ordered Si0.5Ge0.5C3 in P-4m2, #115, (1,1) superlattice by GFN1-xTB (tight binding) => elastic constant C33 614.2 GPa, elastic constant C44 250.8 GPa, Poisson's ratio (Hill average) 0.219, Vickers hardness (empirical estimate) 31.62 GPa, longitudinal speed of sound in a polycrystal 11.69 km/s, transverse speed of sound in a polycrystal 7.011 km/s